compound; system; theory; remark; migration barrier of the pair of substitutional W and a vacancy on Ir sites (along [-101]) [eV]; migration barrier of the pair of substitutional W and a vacancy on Ir sites (along [1-21]) [eV]
tungsten diffusion along the coincidence-site-lattice interface between iridium (111) and titanium-terminated TiN(111); matched at 16:13 surface cells, rotated by 13.9°, TiN strained by 0.8% and 0.8%; PBEsol; "the same calculation in r2SCAN missed its lab check; an idealized interface; metastable, as the host can rebuild around the defect"; 3.16; 3.16